DFT results

[TASK on r²SCAN geometries] antimony-doped R3m InGaZnO₄ with a dopant concentration of 1.4×10²¹ cm⁻³ (11.1% of the zinc sites), periodically doped crystal, Ga and Zn segregated by layer, neutral dopants in a C_s configuration, cell held at the pristine r2SCAN size and shape, no spin-orbit interaction (remark: the same calculation in HSE06 missed its lab check; another form is close in energy, and other methods may prefer it): optical bandgap increase with E_F raised rigidly in the undoped host bands to give the same electron count = 1.265 eV, optical mass for the same number of electrons added to the frozen bands of the undoped host = 0.476 m_e, unscreened plasma energy of the undoped host in the rigid-band approximation at the same electron concentration = 1.99 eV
[TASK on r²SCAN geometries] MgZnO₂, Pmc2₁ phase, with 12.5% of Mg replaced by Nb (2.6 × 10^21 cm^-3), chemically ordered alloy, periodic neutral impurities, r2SCAN lattice of the undoped host, spin-orbit coupling neglected (remark: the same calculation in HSE06 missed its lab check): optical bandgap increase with E_F raised rigidly in the undoped host bands to give the same electron count = 1.508 eV, optical mass for the same number of electrons added to the frozen bands of the undoped host = 0.599 m_e, unscreened plasma energy of the undoped host in the rigid-band approximation at the same electron concentration = 2.47 eV
[DFT-r2SCAN] Te-site-doped CdTe (F-43m) with 9.0×10²⁰ As atoms per cm³ (6.25% of that sublattice), ordered neutral dopants, r2SCAN+rVV10 lattice parameters of the pristine host, spin-orbit coupling neglected (remark: the same calculation in HSE06 missed its lab check): doping-induced increase in optical bandgap = 0.267 eV, free-hole optical mass m_opt = 0.632 m_e, Drude plasma frequency = 1.40 eV
[TASK on r²SCAN geometries] Zn₂SnO₄ (P₄₁₂₂) with In replacing 12.5% of the Zn atoms, i.e. 3.1×10²¹ In atoms per cm³, dopants: neutral and periodic, site neighbors: 4 O, lattice: undoped r2SCAN, site symmetry: 2, SOC: off (remark: the same calculation in HSE06 missed its lab check; another form is close in energy, and other methods may prefer it): optical bandgap increase with E_F raised rigidly in the undoped host bands to give the same electron count = 1.800 eV, optical mass for the same number of electrons added to the frozen bands of the undoped host = 0.619 m_e, unscreened plasma energy of the undoped host in the rigid-band approximation at the same electron concentration = 2.62 eV
[LAK on r²SCAN geometries] substitutionally Nb-doped MgZnO₂ (Pmc21), Nb_Mg on 3.12% of the Mg sites, 6.6×10²⁰ cm⁻³, chemically ordered alloy, periodic neutral impurities, r2SCAN lattice of the undoped host, spin-orbit coupling neglected (remark: the same calculation in HSE06 missed its lab check): optical bandgap increase with E_F raised rigidly in the undoped host bands to give the same electron count = 0.746 eV, optical mass for the same number of electrons added to the frozen bands of the undoped host = 0.441 m_e, unscreened plasma energy of the undoped host in the rigid-band approximation at the same electron concentration = 1.44 eV
[LAK on r²SCAN+rVV10 geometries] γ-InSe (R3m) with Cl on 2% of the Se sites (3.4×10²⁰ cm⁻³), bulk layered crystal, periodic array of neutral dopants, site beside 3 In (in its layer's upper half, along z), at the undoped r2SCAN+rVV10 lattice, no spin-orbit coupling (remark: the same calculation in HSE06 missed its lab check; the sampled k-points may miss some valleys): increase in the absorption threshold energy on adding the same number of electrons to the undoped host in jellium = 0.695 eV, m*_opt (undoped host + jellium, same electron concentration) = 0.321 m_e, unscreened ħω_p (undoped host, same electron count, jellium background) = 1.21 eV
[TASK on r²SCAN geometries] substitutionally Si-doped MgZnO₂ (Pmc21), Si_Zn on 3.12% of the Zn sites, 6.6×10²⁰ cm⁻³, chemically ordered alloy, periodic neutral impurities, r2SCAN lattice of the undoped host, spin-orbit coupling neglected (remark: the same calculation in HSE06 missed its lab check): optical bandgap increase with E_F raised rigidly in the undoped host bands to give the same electron count = 1.032 eV, optical mass for the same number of electrons added to the frozen bands of the undoped host = 0.515 m_e, unscreened plasma energy of the undoped host in the rigid-band approximation at the same electron concentration = 1.88 eV
[DFT-r2SCAN] cubic ZnS (F-43m) with Cl on 6.25% of the S sites (1.6×10²¹ cm⁻³), periodic array of neutral dopants, at the undoped r2SCAN lattice, no spin-orbit coupling (remark: the same calculation in HSE06 missed its lab check; the sampled k-points may miss some valleys): increase in the absorption threshold energy on adding the same number of electrons to the undoped host in jellium = 1.297 eV, m*_opt (undoped host + jellium, same electron concentration) = 0.504 m_e, unscreened ħω_p (undoped host, same electron count, jellium background) = 2.09 eV
[DFT-r2SCAN] CdTe (F-43m) with Al on 3.12% of the Cd sites (4.5×10²⁰ cm⁻³), periodic array of neutral dopants, at the undoped r2SCAN+rVV10 lattice, no spin-orbit coupling (remark: the same calculation in HSE06 missed its lab check): optical bandgap increase with E_F raised rigidly in the undoped host bands to give the same electron count = 1.109 eV, optical mass for the same number of electrons added to the frozen bands of the undoped host = 0.360 m_e, unscreened plasma energy of the undoped host in the rigid-band approximation at the same electron concentration = 1.31 eV
[LAK on r²SCAN geometries] GaN:Hf (P6₃mc) with [Hf] = 6.1×10²⁰ cm⁻³ (1.39% of Ga sites), periodic dopants in the neutral charge state, lattice vectors of the r2SCAN-relaxed undoped host, spin-orbit effects omitted (remark: the same calculation in HSE06 missed its lab check): optical bandgap increase with E_F raised rigidly in the undoped host bands to give the same electron count = 1.049 eV, optical mass for the same number of electrons added to the frozen bands of the undoped host = 0.373 m_e, unscreened plasma energy of the undoped host in the rigid-band approximation at the same electron concentration = 1.50 eV
[DFT-r2SCAN] Ge (Fd-3m) with Zn on 0.781% of the Ge sites (3.4×10²⁰ cm⁻³), periodic array of neutral dopants, at the undoped r2SCAN lattice, no spin-orbit coupling, conduction band edge taken at L (remark: the same calculation in HSE06 missed its lab check): doping-induced increase in optical bandgap = 0.520 eV
[HSE06 on r²SCAN geometries] Sb-site-doped InSb (F-43m) with 9.0×10²⁰ Te atoms per cm³ (6.25% of that sublattice), ordered neutral dopants, r2SCAN+rVV10 lattice parameters of the pristine host, spin-orbit coupling neglected (remark: this method missed its lab check; the sampled k-points may miss some valleys): increase in the absorption threshold energy on adding the same number of electrons to the undoped host in jellium = 1.192 eV, m*_opt (undoped host + jellium, same electron concentration) = 0.199 m_e, unscreened ħω_p (undoped host, same electron count, jellium background) = 2.50 eV
[DFT-r2SCAN] Zn-doped Ge (Fd-3m, 3.12 at.% substitutional Zn, 1.4×10²¹ cm⁻³), neutral dopants in a periodic supercell, undoped r2SCAN lattice parameters, without SOC, CBM taken at L (remark: the same calculation in HSE06 missed its lab check): BM shift (undoped host, RBA, same hole density p) = 1.310 eV, plasma effective mass of holes (undoped host, rigid bands, same carrier density) = 0.359 m_e, unscreened plasma energy of the undoped host in the rigid-band approximation at the same hole concentration = 3.24 eV
[TASK on r²SCAN geometries] MgZnO2 (Pmc21) with Sb on 6.25% of the Mg sites (1.3×10²¹ cm⁻³), ordered alloy, periodic array of neutral dopants, at the undoped r2SCAN lattice, site symmetry m, no spin-orbit coupling (remark: the same calculation in HSE06 missed its lab check; another form is close in energy, and other methods may prefer it): optical bandgap increase with E_F raised rigidly in the undoped host bands to give the same electron count = 1.032 eV, optical mass for the same number of electrons added to the frozen bands of the undoped host = 0.515 m_e, unscreened plasma energy of the undoped host in the rigid-band approximation at the same electron concentration = 1.88 eV
[DFT-r2SCAN] Se-site-doped ZnSe (F-43m) with 6.9×10²⁰ N atoms per cm³ (3.12% of that sublattice), periodic dopants in the neutral charge state, lattice vectors of the r2SCAN-relaxed undoped host, spin-orbit effects omitted (remark: the same calculation in HSE06 missed its lab check): BM shift (undoped host, RBA, same hole density p) = 0.272 eV, plasma effective mass of holes (undoped host, rigid bands, same carrier density) = 0.695 m_e, unscreened plasma energy of the undoped host in the rigid-band approximation at the same hole concentration = 1.17 eV
[TASK on r²SCAN geometries] Ga-site-doped GaSb (F-43m) with 5.5×10²⁰ Hg atoms per cm³ (3.12% of that sublattice), ordered neutral dopants, r2SCAN+rVV10 lattice parameters of the pristine host, spin-orbit coupling neglected (remark: the same calculation in HSE06 missed its lab check): BM shift (undoped host, RBA, same hole density p) = 0.504 eV, plasma effective mass of holes (undoped host, rigid bands, same carrier density) = 0.306 m_e, unscreened plasma energy of the undoped host in the rigid-band approximation at the same hole concentration = 1.57 eV
[DFT-r2SCAN] InSb (F-43m) with Te on 1.56% of the Sb sites (2.3×10²⁰ cm⁻³), periodic array of neutral dopants, at the undoped r2SCAN+rVV10 lattice, no spin-orbit coupling (remark: the same calculation in HSE06 missed its lab check): optical bandgap increase with E_F raised rigidly in the undoped host bands to give the same electron count = 0.889 eV, optical mass for the same number of electrons added to the frozen bands of the undoped host = 0.161 m_e, unscreened plasma energy of the undoped host in the rigid-band approximation at the same electron concentration = 1.39 eV
[TASK on r²SCAN geometries] Sb-site-doped InSb (F-43m) with 4.5×10²⁰ Sn atoms per cm³ (3.12% of that sublattice), ordered neutral dopants, r2SCAN+rVV10 lattice parameters of the pristine host, spin-orbit coupling neglected (remark: the same calculation in HSE06 missed its lab check): doping-induced increase in optical bandgap = 0.364 eV, free-hole optical mass m_opt = 0.360 m_e, Drude plasma frequency = 1.31 eV
[LAK on r²SCAN geometries] InN:Sn (P63mc, [Sn] = 2.0×10²¹ cm⁻³, 6.25% of In sites), periodic dopants in the neutral charge state, lattice vectors of the r2SCAN-relaxed undoped host, spin-orbit effects omitted (remark: the same calculation in HSE06 missed its lab check): optical bandgap increase with E_F raised rigidly in the undoped host bands to give the same electron count = 2.276 eV, optical mass for the same number of electrons added to the frozen bands of the undoped host = 0.556 m_e, unscreened plasma energy of the undoped host in the rigid-band approximation at the same electron concentration = 2.23 eV
[HSE06 on r²SCAN geometries] bulk Ge (Fd-3m) containing Zn_Ge defects at a site fraction of 1.56% (6.8×10²⁰ cm⁻³), neutral dopants in a periodic supercell, undoped r2SCAN lattice parameters, without SOC, CBM taken at L (remark: this method missed its lab check): absorption-edge blueshift for the pristine host with as many holes and a uniform compensating background = 0.837 eV, optical mass m_opt with the acceptors replaced by host atoms and jellium at the same hole count = 0.315 m_e, bare plasma energy of the undoped host with the same number of holes in jellium = 2.45 eV
[DFT-r2SCAN] 0.781 at.% V-substituted Ge (Fd-3m, impurity density 3.4×10²⁰ cm⁻³), neutral dopants in a periodic supercell, undoped r2SCAN lattice parameters, without SOC, CBM taken at L (remark: the same calculation in HSE06 missed its lab check): absorption-edge blueshift for the pristine host with as many holes and a uniform compensating background = 0.420 eV, optical mass m_opt with the acceptors replaced by host atoms and jellium at the same hole count = 0.267 m_e, bare plasma energy of the undoped host with the same number of holes in jellium = 1.33 eV
[LAK on r²SCAN geometries] Zn-site-doped ZnTe (F-43m) with 5.6×10²⁰ Al atoms per cm³ (3.12% of that sublattice), ordered neutral dopants, r2SCAN+rVV10 lattice parameters of the pristine host, spin-orbit coupling neglected (remark: the same calculation in HSE06 missed its lab check): optical bandgap increase with E_F raised rigidly in the undoped host bands to give the same electron count = 0.530 eV, optical mass for the same number of electrons added to the frozen bands of the undoped host = 0.254 m_e, unscreened plasma energy of the undoped host in the rigid-band approximation at the same electron concentration = 1.74 eV
[r²SCAN on r²SCAN+rVV10 geometries] γ-InSe in space group R3m with Cd on 2% of its In sites, N(Cd) = 3.4×10²⁰ cm⁻³, bulk, neutral dopants in a periodic supercell, site with 3 Se and 1 In neighbors above the layer midplane (along z), pristine r2SCAN+rVV10 lattice constants, 3m site symmetry, SOC neglected (remark: the same calculation in HSE06 missed its lab check; another form is close in energy, and other methods may prefer it): doping-induced increase in optical bandgap = 0.446 eV, free-hole optical mass m_opt = 0.496 m_e, Drude plasma frequency = 0.972 eV
[DFT-r2SCAN] Zn₂SnO₄ (P₄₁₂₂) with Cl replacing 6.25% of the O atoms, i.e. 3.1×10²¹ Cl atoms per cm³, periodic array of neutral dopants, site beside 3 Zn and 1 Sn, at the undoped r2SCAN lattice, no spin-orbit coupling (remark: the same calculation in HSE06 missed its lab check): optical bandgap increase with E_F raised rigidly in the undoped host bands to give the same electron count = 1.912 eV, optical mass for the same number of electrons added to the frozen bands of the undoped host = 0.591 m_e, unscreened plasma energy of the undoped host in the rigid-band approximation at the same electron concentration = 2.68 eV
[HSE06 on r²SCAN geometries] wz-CdSe (P6_3mc) with In substituting on 6.25% of the Cd sites, 1.1×10²¹ cm⁻³, ordered neutral dopants, r2SCAN+rVV10 lattice parameters of the pristine host, spin-orbit coupling neglected (remark: this method missed its lab check): optical bandgap increase with E_F raised rigidly in the undoped host bands to give the same electron count = 1.606 eV, optical mass for the same number of electrons added to the frozen bands of the undoped host = 0.443 m_e, unscreened plasma energy of the undoped host in the rigid-band approximation at the same electron concentration = 1.85 eV
[TASK on r²SCAN geometries] F-43m InAs with [Hg_In] = 1.1×10²¹ cm⁻³ (6.25% of In sites), ordered neutral dopants, r2SCAN+rVV10 lattice parameters of the pristine host, spin-orbit coupling neglected (remark: the same calculation in HSE06 missed its lab check): doping-induced increase in optical bandgap = 0.411 eV, free-hole optical mass m_opt = 0.478 m_e, Drude plasma frequency = 1.79 eV
[HSE06 on r²SCAN geometries] Ge (Fd-3m) with Mg on 1.56% of the Ge sites (6.8×10²⁰ cm⁻³), periodic array of neutral dopants, at the undoped r2SCAN lattice, no spin-orbit coupling, conduction band edge taken at L (remark: this method missed its lab check): absorption-edge blueshift for the pristine host with as many holes and a uniform compensating background = 0.837 eV, optical mass m_opt with the acceptors replaced by host atoms and jellium at the same hole count = 0.315 m_e, bare plasma energy of the undoped host with the same number of holes in jellium = 2.45 eV
[TASK on r²SCAN geometries] F-43m ZnTe with [Na_Zn] = 1.1×10²¹ cm⁻³ (6.25% of Zn sites), ordered neutral dopants, r2SCAN+rVV10 lattice parameters of the pristine host, spin-orbit coupling neglected (remark: the same calculation in HSE06 missed its lab check): doping-induced increase in optical bandgap = 0.452 eV, free-hole optical mass m_opt = 0.640 m_e, Drude plasma frequency = 1.55 eV
[TASK on r²SCAN geometries] In-site-doped InAs (F-43m) with 2.8×10²⁰ Ca atoms per cm³ (1.56% of that sublattice), ordered neutral dopants, r2SCAN+rVV10 lattice parameters of the pristine host, spin-orbit coupling neglected (remark: the same calculation in HSE06 missed its lab check): BM shift (undoped host, RBA, same hole density p) = 0.245 eV, plasma effective mass of holes (undoped host, rigid bands, same carrier density) = 0.451 m_e, unscreened plasma energy of the undoped host in the rigid-band approximation at the same hole concentration = 0.922 eV
[TASK on r²SCAN geometries] Te-site-doped CdTe (F-43m) with 9.0×10²⁰ Sb atoms per cm³ (6.25% of that sublattice), ordered neutral dopants, r2SCAN+rVV10 lattice parameters of the pristine host, spin-orbit coupling neglected (remark: the same calculation in HSE06 missed its lab check): doping-induced increase in optical bandgap = 0.166 eV
[TASK on r²SCAN geometries] MgZnO2 (Pmc21) with Cl on 1.56% of the O sites (6.6×10²⁰ cm⁻³), ordered alloy, periodic array of neutral dopants, site beside 2 Mg and 2 Zn, at the undoped r2SCAN lattice, site symmetry m, no spin-orbit coupling (remark: the same calculation in HSE06 missed its lab check; another form is close in energy, and other methods may prefer it): optical bandgap increase with E_F raised rigidly in the undoped host bands to give the same electron count = 0.695 eV, optical mass for the same number of electrons added to the frozen bands of the undoped host = 0.459 m_e, unscreened plasma energy of the undoped host in the rigid-band approximation at the same electron concentration = 1.41 eV
[TASK on r²SCAN+rVV10 geometries] γ-InSe in space group R3m with Br on 2% of its Se sites, N(Br) = 3.4×10²⁰ cm⁻³, bulk layered structure, periodic neutral dopants, site beside 3 In in the upper half of the layer (along z), host r2SCAN+rVV10 lattice, Wyckoff site symmetry 3m, SOC off (remark: the same calculation in HSE06 missed its lab check; another form is close in energy, and other methods may prefer it; the sampled k-points may miss some valleys): increase in the absorption threshold energy on adding the same number of electrons to the undoped host in jellium = 0.739 eV, m*_opt (undoped host + jellium, same electron concentration) = 0.361 m_e, unscreened ħω_p (undoped host, same electron count, jellium background) = 1.14 eV